- Ir4CuAl5 [P4/mmm]: PBEsol DOS within ~0.4 eV of EF 0.241 states/eV per atom